Computed values

At the phonons at Γ and the response to a field (r²SCAN+rVV10) level, TlNbSe3 (P21/c) (temperature: 600, bands: hse06, carriers: electrons, doping: 19) shows a static permittivity, as AMSET was given it of 39.3 and a polar phonon's effective energy of 13 meV.
At the r²SCAN+rVV10 level, Si2CN4 (P63/m) shows a bulk modulus of 177 GPa.
According to r²SCAN, the PaB12 (21-30) surface (P6_3/mmc) has a work function of 4.19 eV.
At the r²SCAN level, the Al3Te5 (10-1) surface (P2_1/c) shows a surface energy of 0.30 J/m².
At the r²SCAN+rVV10 level, Mg2HgAs2 (Ibca) shows a formation energy of -0.42 eV per atom.
According to r²SCAN+rVV10, GaHfNBr (Pmmn) has a volume of 23.6 Å³ per atom.
According to TASK, GaAs5 (Pbam) has a computed excess of the least direct gap over the band gap in TASK of 0.28 eV.
At the r²SCAN level, the (10-2) surface of CoOs2P6 (P-1) (no spin) shows a surface energy of 1.75 J/m².
According to r²SCAN, cubic trimagnesium diantimonide has a formation energy of -0.52 eV per atom. Measurements on Mg3Sb2 (P-3m1) find a formation enthalpy of -300.1 kJ/mol.
According to linear response in r²SCAN, TmTa2B6 (P6/mmm) has an electron-phonon coupling λ of 0.41.
According to HSE, Be4Si3P2Se3 (P-4m2) has a computed least direct gap of 1.53 eV and a computed band gap with spin-orbit coupling of 1.49 eV.
According to r²SCAN+U, CdZn3Ni4Pd2Pt2O16 (Pmm2) has a volume of 11.2 Å³ per atom.
According to r²SCAN with the gap of HSE06, with independent particles, scheelite-type zirconium orthogermanate has a highest principal long-wave refractive index of 2.04 and an energy of the single oscillator that stands for its dispersion of 10.5 eV.
According to PBEsol+U, Rb6Mn2ZrO2F10 (I4/mmm) (remark: without LO-TO splitting) has a highest zone-center phonon of 451 cm⁻¹.
According to r²SCAN, Pm3Pd20P6 (Fm-3m) has a density of 9.93 g/cm³, an energy above competing phases of 3 meV/atom and a states at Fermi level of 0.44 per eV per atom.
According to r²SCAN, PdTe2 (palladium ditelluride) (Pnnm) has a density of 7.74 g/cm³, an energy above competing phases of 53 meV/atom, a cohesive energy of 3.16 eV/atom and a states at Fermi level of 0.50 per eV per atom. In experiments on PdTe2 (Cd(OH)2 (C6) type, P-3m1), the density is 8.33 g/cm³ (single crystal, pycnometry).